Computed values

crystal  space group  case  theory  work function [eV]  measured
CrB-type niobium monoboride(1 1 1)  -  -  r²SCAN+rVV10  4.25  NbB (Cmcm): work function = 3.61 eV (298 K)
YPd2In2  P21/m  (111) surface  r²SCAN  3.88  -
Mo6Ni7  R-3m  (10-14) surface  r²SCAN  4.38  -
Nd5Se4(0001)  R-3m  -  r²SCAN  3.24  -
TaS  P63/mmc  (21-30) surface  r²SCAN+rVV10  4.50  -
Pt3Nd(2 1 0)  Pm-3m  -  r²SCAN  3.84  -
Pt2ThSi2(1 0 3)  P4/nmm  -  r²SCAN  4.19  -
LaSb2  Cmce  (112) surface  r²SCAN+rVV10  4.08  -